Simulation summary

Within GGA-PBEsol, the (10-10) trigonal InGaAl₂O₆ surface [#164] (5.5 Å thick) is found to have an electron affinity of 4.60 eV. A neutral Al vacancy (site 1 of 2) in InGaAlSb3 [P1] (24-atom cell, from the pure elements) was studied in GGA-PBE (remark: doubtful: it includes the strain energy of another functional's geometry), where its formation energy equals 1.76 eV. Within GGA-PBEsol, orthorhombic CrMn₂Se₃ [#71] is found to have a volume of 18.1 Å³ per atom. Au substituting for Ru in Ru [Fm-3m] (1 in 27) was studied in GGA-PBEsol, where its density of states within about 0.4 eV of the Fermi level equals 0.989 states/eV per atom. Within revPBE, the (10-10) surface of Al2NP [R-3m] (5.5 Å film) is found to have a work function of 4.55 eV. Within PBE+D3(BJ), a sheet of CrI2 [Cmc21] (4 layers) is found to have a mean distance to the nearest neighbour of 2.743 Å, a height between the outermost atoms of 23.08 Å and a mean spacing of the layers of 6.596 Å. Within SevenNet-0 (machine-learned potential), the (11-20) trigonal GaAlN₂ surface [#156] (4.8 Å thick) is found to have a surface energy of 1.94 J/m². triclinic GaAl₂PSbAs [#1] was studied in r²SCAN, where its mean distance from Sb to its 4 nearest neighbours equals 2.630 Å. The point defect As_Ge in monoclinic WGeSi [#12] (on 1 of 12 sublattice sites) was studied in GGA-PBEsol, where its substitution energy equals 0.36 eV. Within PBEsol0, zinc-blende CdTe is found to have a computed band gap of 2.09 eV. Experimentally, CdTe (F-43m) has a band gap of 1.49 eV (zincblende, 298 K, direct). Within LDA, the point defect Oᵢ[0] in trigonal Se [#152] (27-atom cell, μi = μi(pure element)) (remark: doubtful: it includes the strain energy of another functional's geometry) is found to have a formation energy of -0.42 eV. An isolated sheet of bulk Janus 3R-MoSSe (2L) was studied in LDA, where its hole mass (harmonic mean over directions) equals 0.974 m_e. Within r²SCAN+D3(BJ)-ATM, the point defect H_O (4-fold site) in orthorhombic HfTiZr₂O₈ [#42] (on 1 of 16 sublattice sites) is found to have a net spin moment of the cell of 1 μB. The point defect Cuᵢ[0] in tetragonal Ca₆PBiCl₆ [#123] (28-atom cell, μi = μi(pure element)) was studied in PBE+D3(BJ) (remark: doubtful: it includes the strain energy of another functional's geometry), where its formation energy equals 2.41 eV. Within PET-OMAD-S (machine-learned potential), the (10-10) wurtzite ZnS surface [#186] (9.8 Å thick) is found to have a surface energy of 0.46 J/m². The (100) surface of CoNiCu [I4mm] (4.9 Å film) was studied in r²SCAN, where its density of states within about 0.2 eV of the Fermi level equals 0.820 states/eV per atom, its spin polarisation near the Fermi level equals -56.18 % and its largest spin moment on one atom equals 2.076 μB. The (110) surface of TiMo4 [I4/m] (10.0 Å film) was studied in LDA (remark: doubtful: it includes the strain energy of another functional's geometry), where its surface energy equals 3.71 J/m². Within rev-vdW-DF2, the point defect Sb_As[0] in trigonal Ge₂SbAsTe₅ [#156] (36 atoms per supercell) is found to have a mean outward shift of the defect site's first shell of neighbours of 0.108 Å and a largest shift of a host atom of 0.134 Å. tetragonal W₂GeSi₃ [#99] was studied in MACE-MPA-0 (machine-learned potential) (remark: without LO-TO splitting), where its highest zone-center phonon equals 405 cm⁻¹. the (11-20) trigonal CdZnO₂ surface [#156] (6.9 Å thick) was studied in GGA-PBE, where its ionization energy equals 5.82 eV. Ta substituting for Te in WTeO6 [R-3] (under +1% of biaxial strain in the (0001) plane (on the ordered crystal's own axes), 1 in 4) was studied in GGA-PBEsol (remark: doubtful: the moment doesn't fit the electron count, so bands are partly filled on this k-mesh), where its net spin moment of the cell equals 0.842 μB and its largest spin moment on one atom equals 0.032 μB. the (10-10) Nb₂AlC MAX phase surface [#194] (13.5 Å thick) was studied in r²SCAN, where its work function equals 4.02 eV. Within HSE06@PBE, an isolated sheet of trigonal ZrSSe [#156] (4L) (remark: doubtful) is found to have an ionization energy of 6.22 eV. Within Stillinger-Weber (force field), monoclinic Zn₂CdHg₃Te₆ [#8] is found to have a shear modulus (Hill average) of 17.28 GPa, a Young's modulus (Hill average) of 46.07 GPa, a highest zone-centre vibration of the computed cell of 259.2 cm⁻¹, an energy of mixing from ZnHgTe2 and CdHgTe2 in the Cm structure of 4.414 meV/atom, a Poisson's ratio (Hill average) of 0.333 and a longitudinal speed of sound in a polycrystal of 3.141 km/s.